DFT results

Au3In, (100)-oriented film, ~7 Å thick, outermost Au replaced by Co; GGA-PBE; WF 4.49 eV
CuAl (11-20) (R-3m), 5.5 Å thick film; r²SCAN; WF 4.08 eV